Co2PtPd(110) slab (space group P4/mmm, No. 123), 7.5 Å slab; r²SCAN; magnetic moment 1.22 Bohr magnetons per atom
CaPdIn2 (space group Cmcm), (001) surface, 15.5 Å film; LDA (VWN) (remark: doubtful: it includes the strain energy of another functional's geometry); surface energy γ 1.26 J m⁻²